Calculated properties

According to rev-vdW-DF2, the reaction CC(O)O* → CO2* + C* on Mo(321) (remark: the saddle has no imaginary mode on a rigid slab; the barrier may be too low, as DFT didn't follow the whole path) has a C–C distance at the transition state (breaking bond) of 2.25 Å, a q_ads(TS), net Bader charge of -2.22 e and a ZPE correction to the forward barrier of -0.04 eV.

According to rev-vdW-DF2, bond scission in CCHCH₂CCCHCHC* to give CCH₂CHC* and CCHCHC* on Ru(0001) with a pre-existing CN adlayer of density 2.0 nm⁻² (1.02 nm² cell) (remark: close to its periodic image, so may depend on the cell's size) has a C–C distance at the transition state (breaking bond) of 1.90 Å, a ν‡ (magnitude of the imaginary frequency, fixed slab) of 539 cm^-1, a q_ads(TS), net Bader charge of -1.58 e and a ZPE correction to the forward barrier of -0.07 eV.

According to rev-vdW-DF2, the dissociation step *CHCH(C)O → *CHCHO + *C on the (211) facet of Rh has a C–C distance at the transition state (breaking bond) of 2.07 Å, a ν‡ (magnitude of the imaginary frequency, fixed slab) of 358 cm^-1, a q_ads(TS), net Bader charge of -0.80 e and a ZPE correction to the forward barrier of -0.04 eV.

According to rev-vdW-DF2, breakdown of CHC(CF₃)O already adsorbed on iridium (211) into CF₃CO* and CH* has a C–C distance at the transition state (breaking bond) of 1.81 Å, a ν‡ (magnitude of the imaginary frequency, fixed slab) of 475 cm^-1, a q_ads(TS), net Bader charge of -0.72 e and a ZPE correction to the forward barrier of -0.10 eV.